Computed values

According to r2SCAN meta-GGA, a neutral cobalt vacancy defect in tetragonal Pt2CoFe5 in I4/mmm, #139 (32-atom simulation cell) has a density of electronic states g(E) within roughly 0.4 eV on either side of the Fermi level of 0.788 states/eV per atom, a spin polarization around the Fermi energy of -66.57 %, a net spin magnetisation per cell of 66.92 μ_B and a maximum site-projected spin moment of 3.025 μ_B. According to DFT (PBEsol), a neutral hydrogen vacancy defect (1-fold site) in tetragonal CaCs2H4 in I4/mmm, #139 (35-atom simulation cell, with respect to the elemental phases) has a formation energy of 1.05 eV. At the HSE06+D3(BJ) level, iron incorporated on the germanium sublattice in tetragonal germanium(IV) sulfide (GeS2) in P4_2/nmc, #137 (site fraction 1/8) (remark: doubtful: the moment doesn't fit the electron count, so bands are partly filled on this k-mesh) shows a computed widest gap in the density of states around E_F of 1.239 eV, a computed E_LUMO − E_HOMO of 0.000 eV, a net spin magnetisation per cell of 4.5 μ_B and a maximum site-projected spin moment of 3.735 μ_B. Experiment gives undoped GeS2 (amorphous) an optical gap of 3.07 eV. At the DFT (PBEsol) level, Mn3Si4 in I4/mmm shows a magnetic moment per atom of 0.00 Bohr magnetons per atom. At the r2SCAN meta-GGA level, a neutral tin vacancy defect in trigonal Sn2GaTi6 in P31m, #157 (27-atom simulation cell, with respect to the elemental phases) shows a formation energy of 3.77 eV. At the DFT-LDA level, a neutral aluminum vacancy defect (site 4 of 4) in trigonal Al4GaScN6 in P3m1, #156 (36-atom simulation cell) shows a net spin magnetisation per cell of 3 μ_B and a maximum site-projected spin moment of 0.252 μ_B. According to HSE06 hybrid DFT, K2N2F in C2/m (remark: doubtful: it includes the strain energy of another functional's geometry) has an E_f of -1.06 eV per atom. According to HSE06 hybrid DFT, a neutral nickel vacancy defect (site 3 of 3) in tetragonal Bi8Ni3Y4 in P-4m2, #115 (30-atom simulation cell, with respect to the elemental phases) (remark: doubtful: it includes the strain energy of another functional's geometry) has a formation energy of 0.74 eV. According to r2SCANh, alpha-lead(IV) oxide (remark: doubtful: the k-mesh, or the interpolation on it, may be too coarse) has a computed E_LUMO − E_HOMO of 0.000 eV. At the DFT-LDA level, a neutral ruthenium vacancy defect (site 3 of 3) in tetragonal Al6CoRu5 in P4/mmm, #123 (24-atom simulation cell) shows a density of electronic states g(E) within roughly 0.4 eV on either side of the Fermi level of 0.676 states/eV per atom. At the r2SCAN meta-GGA level, a neutral vanadium vacancy defect in cubic Ni4PdV in F-43m, #216 (24-atom simulation cell) shows a density of electronic states g(E) within roughly 0.4 eV on either side of the Fermi level of 1.204 states/eV per atom. According to r2SCAN meta-GGA, a neutral iron vacancy defect in tetragonal Fe2Y3B2N3 in I4/mmm, #139 (50-atom simulation cell) has a density of electronic states g(E) within roughly 0.4 eV on either side of the Fermi level of 0.268 states/eV per atom, a spin polarization around the Fermi energy of -8.53 %, a net spin magnetisation per cell of 14.93 μ_B and a maximum site-projected spin moment of 2.123 μ_B. According to PET-OMat-S (machine-learned potential), the (001) facet of tetragonal NbYSi in P4/nmm, #129 (film thickness 15.4 Å) has a γ_surf of 0.56 J/m2. At the WC level, a neutral oxygen interstitial in hexagonal AlCrLa3S7 in P6_3, #173 (24-atom simulation cell) shows a net spin magnetisation per cell of 8 μ_B and a maximum site-projected spin moment of 3.453 μ_B. At the HSE06 hybrid DFT level, the (100) surface of In2Al3P5 in C2 (17.8 Å film) shows a computed direct gap E_g,dir of 1.897 eV. At the DFT (PBEsol) level, CaAg6In6 in C2/m shows a density of electronic states g(E) within roughly 0.4 eV on either side of the Fermi level of 0.334 states/eV per atom. According to PET-MAD-S 1.6 (machine-learned potential), vanadium incorporated on the molybdenum sublattice in monoclinic Mo2Hg2O7 in P2/c, #13 (site fraction 1/8) has a ΔE_sub of -0.09 eV. According to GAM, orthorhombic NiCuFe2Nb6 in Fmm2, #42 (remark: doubtful: it includes the strain energy of another functional's geometry) has an alloy formation enthalpy from the Fmmm parent compounds Nb3FeCu and Nb3FeNi of 1.782 meV per atom. According to r2SCAN meta-GGA, gallium incorporated on the iron sublattice (next to 8 Fe) in cubic Fe11Si5 in Pm-3m, #221 (site fraction 1/22) has a ΔE_sub of 0.63 eV. At the DD-r2SCANH level, tetragonal TaFr2SCl5 in I4mm, #107 shows a computed widest gap in the density of states around E_F of 4.869 eV and a computed E_LUMO − E_HOMO of 4.869 eV. At the vdW-DF3-opt1 level, phosphorus incorporated on the tellurium sublattice in hexagonal Pt2Te in P6_3/mmc, #194 (site fraction 1/8) shows a ΔE_sub of -0.21 eV. At the HISS level, a neutral yttrium vacancy defect in rhombohedral FeYGe2 in R-3m, #166 (32-atom simulation cell) (remark: not the ground state; doubtful) shows a net spin magnetisation per cell of 22.26 μ_B. According to MACE-MPA-0 (machine-learned potential), SrMg3ZnO5 in Cm has a bulk elastic modulus of 88 GPa. According to PET-OMat-S+D3(BJ) (machine-learned potential), triclinic GaIn3S6 in P1, #1 has a volume of 24.8 Å³/atom.